DFT results

| crystal | symmetry | case | functional | result |
|---|---|---|---|---|
| In2AgAsSe2 | I-4m2, #119 | - | PBEsol | elastic modulus C44 22.55 GPa; ν (Hill average) 0.356; longitudinal sound speed in the polycrystalline material 3.685 km s⁻¹; polycrystalline shear wave velocity 1.744 km s⁻¹; Debye temperature derived from elastic moduli 193.1 K |
| AgPd2RhMg4 | R-3m, #166 | +3% isotropic strain within the (11-20) plane | HSE03 | computed energy gap 0.00 eV |
| Al2Ru | Fddd, #70 | - | optB88-vdW | mean atomic volume 14.1 Å³ per atom |
| AgCuPd8 | P4/m, #83 | - | EAM (force field) | elastic modulus C44 69.64 GPa; ν (Hill average) 0.380; longitudinal sound speed in the polycrystalline material 4.577 km s⁻¹; polycrystalline shear wave velocity 2.014 km s⁻¹; Debye temperature derived from elastic moduli 276.5 K |
| Al6N5As | R3, #146 | +1% biaxial strain in (0001), no Poisson relaxation | TASK | reciprocal of the direction-averaged inverse hole effective mass 0.851 m₀ |
| AuCo2Zr2 | Immm, #71 | - | PET-OMat-S (machine-learned potential) | bulk modulus K 148 GPa |
| ZnSrF4 | I4_1/a, #88 | +1.5% isotropic strain within the (100) plane | AM05 | computed Eg^dir 5.184 eV |
| scandium trichloride | P2_1/c, #14 | pressure: 8 GPa | rev-vdW-DF2 | electron effective mass m* 2.23 m₀ |